First-principles data

With r²SCAN, we obtain for Zr3AuIn2 in P4/mmm a Zr–Au nearest-neighbor distance of 2.97 angstrom, a first-neighbor distance r(In–In) of 3.14 angstrom and a first-neighbor distance r(Zr–Zr) of 3.14 angstrom.

Calculations on CoVTe4 in Pmn21 with r2SCAN+rVV10 yield a Co–Te nearest-neighbor distance of 2.54 angstrom and a V–Te nearest-neighbor distance of 2.57 angstrom.

Calculations on BaLaTe2 in R-3m with r2SCAN+rVV10 yield a La–Te nearest-neighbor distance of 3.27 angstrom and a Ba–Te nearest-neighbor distance of 3.45 angstrom.

With r2SCAN+rVV10, we obtain for aluminum monotelluride (AlTe) in Fmm2 a first-neighbor distance r(Al–Al) of 2.56 angstrom and an Al–Te nearest-neighbor distance of 2.67 angstrom.

With r2SCAN+rVV10, we obtain for C7H5Br2NO in P2_12_12_1 a H–N nearest-neighbor distance of 1.02 angstrom, a C–H nearest-neighbor distance of 1.08 angstrom, a C–O nearest-neighbor distance of 1.23 angstrom, a first-neighbor distance r(C–C) of 1.39 angstrom and a C–Br nearest-neighbor distance of 1.89 angstrom.

With r²SCAN, we obtain for Ce2YRu2 in C2/c a Ce–Ru nearest-neighbor distance of 2.30 angstrom and an Y–Ru nearest-neighbor distance of 3.02 angstrom.

With r²SCAN, we obtain for SrIrIO6 in P312 an I–O nearest-neighbor distance of 1.95 angstrom, an Ir–O nearest-neighbor distance of 2.02 angstrom and a Sr–O nearest-neighbor distance of 2.52 angstrom.

Calculations on LaPdSb in P6_3/mmc with r2SCAN+rVV10 yield a Pd–Sb nearest-neighbor distance of 2.66 angstrom and a La–Pd nearest-neighbor distance of 3.36 angstrom.